Simulation summary

trigonal VWCN in P3m1, [1-100] axis strained uniaxially by +1.6% | GGA-PBEsol | volume: 9.6 Å³ per atom
tetragonal ZrLiGe in I4/mmm | OFR2 | volume: 17.5 Å³ per atom
tetragonal Ti3W2Rh in I4/mmm, ordered I4/mmm structure with 67% unlike-atom pairs | GGA-PBEsol | volume: 15.0 Å³ per atom
monoclinic Cu4Cd2SnSiS2Se6 in Cm | GGA-PBEsol | volume: 22.2 Å³ per atom
monoclinic Ca2TiSnPN3 in Pm, biaxial ε∥ = +2.4%, (001) plane | HSE06 | volume: 15.6 Å³ per atom
tetragonal Ti3NbRu3Co in P4mm | MACE-MPA-0 (machine-learned potential) | volume: 14.6 Å³ per atom
rhombohedral HgCdSTe in R3m, biaxial ε∥ = -2%, (0001) plane | r²SCAN | volume: 29.8 Å³ per atom
monoclinic In4N3P in Cm, biaxial ε∥ = +1.6%, (001) plane | N12 | volume: 17.8 Å³ per atom
Mg5ZnS4Te2 in P3m1 | PET-MAD-S 1.6+D3(BJ) (machine-learned potential) | volume: 25.0 Å³ per atom
cubic MoAu in Pm-3m | GGA-PBEsol | volume: 16.3 Å³ per atom
hexagonal ordered NaSe0.5S0.5 in P63mc, biaxial ε∥ = +0.8%, (10-10) plane | LDA | volume: 22.0 Å³ per atom
monoclinic LuBiO4 in P21/c, [001] axis strained uniaxially by -1% | GGA-PBEsol | volume: 12.9 Å³ per atom
tetragonal LiAgB2S4 in I-4 | r²SCAN | volume: 15.5 Å³ per atom
monoclinic LiSeAsS in Cm | r²SCAN | volume: 20.6 Å³ per atom
tetragonal BaAgZn6 in P4/mmm | r²SCAN | volume: 20.5 Å³ per atom
trigonal CsRbPdC2 in P3m1 | r²SCAN | volume: 28.1 Å³ per atom